Calculated properties

crystal  symmetry  system  functional  result
Sc2Ge3Cl  Cmcm  -  r2SCAN+rVV10  formation enthalpy -1.01 eV atom⁻¹
ZnGa2Ge2Te2S  P-3m1  neutral Zn vacancy, Zn-rich  r2SCAN+rVV10  defect formation energy 2.49 eV